{"formula": "Zr3As", "sg": "P4_2/n", "xc": "PBEsol", "superconducting pairing gap [meV]": 0.14, "relative spread of SC gap values [%]": 31, "London length λ_L [nm]": 150, "superconducting coherence length [nm]": 150, "Sommerfeld constant γ including the electron-phonon factor (1 + λ) [mJ/(K² mol of formula units)]": 13, "DOS at E_F summed over both spin channels [per eV per atom]": 0.91}